DFT results

Formula	Space group	Case	Method	RPBE formation energy with respect to the mixture of competing phases [meV per atom]
Y4Al2O9	P21/c	compare: mixture	RPBE against the same mixture relaxed again	-27